DFT results

We ran LAK on r2SCAN geometries on an In atom (bonded to 5 O; to 4 O without the defect; 3.88 Å from the defect) at interstitial H (charge -1; as a hydroxyl; nearest metals Zn at 2.3 Å, In at 2.6 Å, Zn at 2.9 Å, In at 2.9 Å and Ga at 2.9 Å) in low-density amorphous InGaZnO4 (5.53 g/cm³) (remark: such values missed their lab check, which had only other elements; a learned potential made the glass; metals trap two of the electrons, and in HSE06 such forms are almost never as stable as charge +1) and found that its ¹¹⁵In NQCC (C_Q) is -136 MHz.